{"compound": "SiGeO4", "space_group": "C2221", "method": "DFT (PBE)", "computed band gap [eV]": 4.22}
{"compound": "In2Ga3As5", "space_group": "Imm2", "system": "(100) surface, 8.4 Å film", "method": "DFT (PBE)", "surface energy [J/m2]": 0.49}
{"compound": "Al2PAs(11-20) surface", "space_group": "P3m1", "system": "15.7 Å thick", "method": "DFT (PBE)", "surface energy [J/m2]": 0.69}
{"compound": "WMoS4", "space_group": "Pmmn", "system": "aluminum atom occupying a molybdenum lattice site, with 12.5% aluminum", "method": "B3LYP", "net spin moment of the cell [μB]": 1, "largest spin moment on one atom [μB]": 0.447}
{"compound": "SnO2", "system": "(001) film, about 8 Å thick, with Hf for the outermost Sn", "method": "RPBE", "ionization energy [eV]": 4.87}
{"compound": "CoAg2Al5", "space_group": "P-3m1", "system": "germanium atom occupying an aluminum lattice site (next to 3 Ag and 9 Al), site fraction 1/20", "method": "PET-OMat-S (machine-learned potential)", "substitution energy [eV]": 0.37}
{"compound": "FeB-type TiSi(001) surface", "system": "9.9 Å thick", "method": "DFT (r2SCAN)", "work function [eV]": 4.12}
{"compound": "CrWN2", "space_group": "Pmm2", "system": "tantalum atom occupying a tungsten lattice site, with 25% tantalum", "method": "DFT (PBEsol)", "lattice constant a [Å]": 2.743, "lattice constant b [Å]": 2.781, "lattice constant c [Å]": 4.787, "mean distance from the doped site to its 6 nearest neighbours [Å]": 2.142, "change in volume per atom [%]": 0.759}
{"compound": "Sn4As3(10-11) surface", "space_group": "R-3m", "system": "10.6 Å thick", "method": "PBE+D3(BJ)", "remark": "doubtful: it includes the strain energy of another functional's geometry", "surface energy [J/m2]": 0.73}
{"compound": "Sc2AlN3(100) surface", "space_group": "Cmc2_1", "system": "16.0 Å thick", "method": "DFT (PBE)", "computed smallest direct gap [eV]": 0.873}
{"compound": "ScAlN2(10-10) surface", "space_group": "R-3m", "system": "5.3 Å thick", "method": "DFT (PBE)", "remark": "doubtful: it includes the strain energy of another functional's geometry", "surface energy [J/m2]": 2.39}
{"compound": "CaMnO3", "space_group": "Pnma", "system": "nitrogen atom occupying an oxygen lattice site (5-fold site), with 4.17% nitrogen", "method": "DFT (PBE)", "remark": "not the ground state", "net spin moment of the cell [μB]": 23, "largest spin moment on one atom [μB]": 2.710}